Computed values

| Formula | Symmetry | System | Method | Remark | Result |
|---|---|---|---|---|---|
| ordered W₀.₅Mo₀.₅O₃ | P4mm | - | HSE06@PBE | - | calculated minimum direct band gap 1.815 eV |
| 3C-SiC | F-43m | - | PET-OMat-S (machine-learned potential) | - | relative energy E_rel (reference: R3m structure) -4.35 meV/atom |
| MoOS | Cmmm | - | DFT-PBE | - | ρ_calc 5.512 g/cm^3; ⟨dNN⟩ 2.136 angstrom; unit cell dimension a 6.901 angstrom; lattice parameter b 8.469 angstrom; c 2.969 angstrom; avg. 1NN shell distance (Mo site) 2.049 angstrom |
| ordered HgCl₀.₅I₀.₅ | I4mm | - | GW (G₀W₀@PBE) | - | calculated VBM–CBM gap 2.82 eV |
| Cd₂Zn₃SeTe₄ | R3m | - | B3LYP | - | calculated VBM–CBM gap 1.62 eV |
| Au₂AgGa | P6̄m2 | - | DFT (LDA) | - | N(E) within ~0.2 eV of EF 0.234 states/eV per atom; mean Fermi velocity ⟨vF⟩ 10.63 10⁵ m/s |
| CO2 | P6322 | - | DFT-PBE | - | calculated VBM–CBM gap 5.65 eV |
| Cs₂TeI₆ (cesium tellurium iodide) | Fm3̄m | - | DFT-PBEsol | - | Voigt–Reuss–Hill shear modulus 6.00 GPa; E_VRH 15.37 GPa; elastic stiffness constant C11 17.27 GPa; elastic stiffness constant C12 8.88 GPa; elastic stiffness constant C44 7.63 GPa |
| TaNb₂BiO₁₀ | Amm2 | - | optB88-vdW | doubtful: it includes the strain energy of another functional's geometry | formation energy from the elements -2.23 eV/atom |
| SnC₃ | P4̄m2 | uniaxial strain ε = +0.8% along [001] | DFT-PBE | - | unit cell dimension a 2.976 angstrom; c 4.703 angstrom; ρ_calc 6.169 g/cm^3; ⟨dNN⟩ 1.810 angstrom; shortest Sn–neighbor distance in the first coordination shell 2.126 angstrom; d_max from Sn to its first coordination shell 2.126 angstrom |
| titanium aluminum carbide 312 MAX phase | - | under biaxial strain of -1.5% in the (0001) plane | PET-OMat-S (machine-learned potential) | - | energy relative to the unstrained structure 6.996 meV/atom; average of the two in-plane principal stresses (tension taken as positive) -6.034 GPa |
| KLi₄NbO₅ | P1̄ | under biaxial strain of +1.5% in the (001) plane | PET-OMAD-S+D3(BJ) (machine-learned potential) | - | energy relative to the unstrained structure 2.976 meV/atom; average of the two in-plane principal stresses (tension taken as positive) 3.032 GPa |